{"formula": "monoclinic sodium hydroxide", "sg": "#11", "xc": "vdW-DF-cx", "computed largest energy gap near the Fermi level [eV]": 3.184, "computed HOMO-LUMO energy gap ΔEHL [eV]": 3.184}
{"formula": "rhombohedral InScF6", "sg": "#148", "case": "(10-10) surface, 4.9 Å thick film", "xc": "DFT-PBE", "remark": "doubtful: it includes the strain energy of another functional's geometry", "surface energy γ [J m-2]": 0.5}
{"formula": "Pb2SeS", "sg": "P4/mmm", "xc": "WC", "remark": "doubtful: it includes the strain energy of another functional's geometry", "mixing energy relative to PbSe and PbS in the Fm-3m structure [meV atom⁻¹]": 13.04}
{"formula": "hexagonal Mn3Zn2O8", "sg": "#186", "case": "neutral O vacancy defect (Vac_O) (next to 2 Mn and 1 Zn), simulation box of 26 atoms", "xc": "DFT-PBE", "remark": "doubtful: the moment doesn't fit the electron count, so bands are partly filled on this k-mesh", "net μ_spin per cell [μB]": 19.04, "largest local spin magnetic moment μ_spin [μB]": 3.305}
{"formula": "monoclinic ordered Hf0.5Zr0.5N", "sg": "#12", "case": "(0 1 0) surface, 6.5 Å thick film", "xc": "PW91", "remark": "doubtful: it includes the strain energy of another functional's geometry", "surface energy γ [J m-2]": 2.8}
{"formula": "Ga2AlP3", "sg": "Cm", "case": "Te substituting for P (next to 1 Al and 3 Ga), 1 in 15", "xc": "DFT-r2SCAN", "remark": "doubtful", "substitution energy [eV]": 1.7}
{"formula": "PtNi3Ge2Si2", "sg": "P4mm", "case": "under -1% of biaxial strain in the (001) plane", "xc": "DFT-PBE", "density of states within about 0.4 eV of the Fermi energy [states/eV per atom]": 0.306}
{"formula": "Al3Ru2", "case": "(001) surface slab, ~7 Å thick, outermost Al replaced by Cu", "xc": "DFT-r2SCAN", "density of states within about 0.2 eV of the Fermi energy [states/eV per atom]": 1.048}
{"formula": "tetragonal ZnCuSrGe2", "sg": "#119", "case": "(1 0 0) surface, 6.3 Å thick film", "xc": "DFT (LDA)", "remark": "doubtful", "density of states within about 0.2 eV of the Fermi energy [states/eV per atom]": 0.456}
{"formula": "monoclinic hafnium silicate (HfSiO4)", "sg": "#3", "xc": "DFT-PBEsol", "average distance d_avg from Hf to the 4 nearest atoms [Å]": 1.949}
{"formula": "rhombohedral Sn2SiC", "sg": "#160", "case": "(11-20) surface, 5.8 Å thick film", "xc": "DFT (LDA)", "electron work function [eV]": 4.8}
{"formula": "monoclinic ordered Zr0.5Ti0.5O2", "sg": "#4", "case": "(0 0 1) surface, 10.1 Å thick film", "xc": "vdW-DF-cx", "electron affinity χ [eV]": 1.5}
{"formula": "Hg2TeS", "sg": "P-4m2", "xc": "PBEsol+D3(BJ)", "computed band gap [eV]": 0.0}
{"formula": "rock-salt scandium nitride", "sg": "#225", "case": "(1 1 0) surface, 16.0 Å thick film", "xc": "DFT-PBE", "IP [eV]": 3.3}
{"formula": "rhombohedral AlInNSb", "sg": "#160", "case": "(11-20) surface, 3.8 Å thick film", "xc": "DFT-PBE", "electron affinity χ [eV]": 3.6}
{"formula": "MnCo2O6", "sg": "C2/m", "xc": "PBE+D3(BJ)", "average spacing between neighboring layers [Å]": 4.458}
{"formula": "monoclinic SnTaS2Se2", "sg": "#6", "case": "freestanding sheet, 1L", "xc": "r2SCAN+D3(BJ)-ATM+SOC", "computed band gap [eV]": 0.0}
{"formula": "tetragonal ordered FeS0.5Se0.5", "sg": "#99", "case": "freestanding sheet, 4 monolayers", "xc": "rev-vdW-DF2", "remark": "doubtful", "mean nearest-neighbour distance [Å]": 2.194, "vertical distance between the top and bottom atoms [Å]": 18.37, "average spacing between neighboring layers [Å]": 5.253}
{"formula": "monoclinic Cd2SeSO8", "sg": "#6", "xc": "MACE-MPA-0 (machine-learned potential)", "K0 [GPa]": 53}
{"formula": "FeNi2", "sg": "I4/mmm", "xc": "PET-OMat-S (machine-learned potential)", "Hill-averaged shear modulus GH [GPa]": 83.44, "aggregate Young's modulus Y (VRH) [GPa]": 214.0, "second-order elastic constant C11 [GPa]": 315.9, "second-order elastic constant C12 [GPa]": 39.78, "second-order elastic constant C13 [GPa]": 130.3, "second-order elastic constant C33 [GPa]": 245.3}
{"formula": "orthorhombic FeCsS2", "sg": "#44", "case": "N atom occupying a S lattice site (N_S) (6-fold site), sublattice concentration 1/16", "xc": "DFT-r2SCAN", "net μ_spin per cell [μB]": 1, "largest local spin magnetic moment μ_spin [μB]": 3.298}
{"formula": "cubic titanium disulfide", "case": "(0 0 1) surface, 4.8 Å thick film", "xc": "DFT-PBE", "surface energy γ [J m-2]": 0.3}
{"formula": "Mo3S4Te2", "case": "neutral S vacancy defect (Vac_S) (site 3 of 4) in a sheet, 27-atom supercell, elemental reference states", "xc": "DFT-PBEsol", "formation energy E_f [eV]": 3.2}
{"formula": "orthorhombic ordered Ba0.5Sr0.5TiO3", "sg": "#38", "measured": "Ba0.5Sr0.5TiO3 (alloy, Pm-3m): optical gap = 3.2 eV (film, spin-coated at 8000 rpm on Si, annealed at 850 C, Tauc plot from reflectance)", "xc": "DFT-r2SCAN", "computed largest energy gap near the Fermi level [eV]": 2.342, "computed HOMO-LUMO energy gap ΔEHL [eV]": 2.342}